DFT results

Task: estimate the DFT-LDA result for Al2PAs [R3m] (+3% uniaxial strain along [0001]).
Answer: mean electron mass 0.32 m_e

Q: What does CHGNet 0.3.0 (machine-learned potential) give for Pb4 S1 Se3 [Pm$\bar{3}$m] (remark: without LO-TO splitting)?
A: The top optical phonon is 56 cm-1.

Q: What does revTPSS give for HfZrGe2O8 [I-4] (-0.8% biaxial strain in the (001) plane)?
A: The mean electron mass is 0.76 m_e.

Task: estimate the GW (G0W0@PBE) result for zinc-blende GeC ((001) plane strained biaxially by -1%).
Answer: computed smallest direct gap 4.281 eV

Task: estimate the DFT-LDA result for S1 Se1 Sn2 [Pmn2$_1$] (at 2 GPa).
Answer: volume 23.3 Å³/atom

Task: estimate the vdW-DF result for HfSnS4 [P2/m].
Answer: energy of formation -1.12 eV/atom

Q: What does GGA-PBEsol give for Ag1 Cd1 Mg2 [Fm$\bar{3}$m] (-2% strain applied along the [111] axis)?
A: The volume is 18.6 Å³/atom.

Q: What does PBE+D3(BJ) give for Cu1 F1 P1 Pb1 [P4/mmm]?
A: The volume is 18.9 Å³/atom.

Q: What does PET-MAD-S 1.6 (machine-learned potential) give for O6 Pb2 Ti1 Zr1 [I4mm] ((001) plane strained biaxially by -1.6%)?
A: The volume is 13.6 Å³/atom.

Q: What does DFT-LDA give for B2 CoAl (+4.5% strain applied along the [111] axis) (remark: without LO-TO splitting)?
A: The top optical phonon is 354 cm-1.

Task: estimate the PBE+D3(BJ) result for C2 I2 Sr1 Zr1 [Cm] ((001) plane strained biaxially by +0.8%).
Answer: density of states within about 0.2 eV of the Fermi level 0.342 states/eV per atom, energy relative to the unstrained cell 0.718 meV/atom and mean in-plane stress, positive in tension 0.681 GPa

Q: What does GGA-PBEsol give for Cd1 Sn1 Te2 [R$\bar{3}$m]?
A: The volume is 28.9 Å³/atom.